Computed values

Crystal & System & Method & Remark & Transition level above valence band of amorphous In2O3 (0/-1) [eV] & Transition level below conduction band of amorphous In2O3 (0/-1) [eV] & Transition level above valence band of amorphous HfO2 (0/-1) [eV] & Transition level below conduction band of amorphous HfO2 (0/-1) [eV] \\
\hline
oxygen interstitial near the heterointerface of an amorphous HfO2 film on amorphous In2O3 & 2.4 Å into the amorphous HfO2 from interface 1, bonded to 1 Hf + 2 O at charge +2, bonded to 2 Hf + 2 In at charge -2 & hybrid DFT (HSE06) & one site in one model; one charge is only metastable; the defect moves or rebonds away from this site; this method missed its lab check & 2.05 & -0.01 & 2.34 & 3.21 \\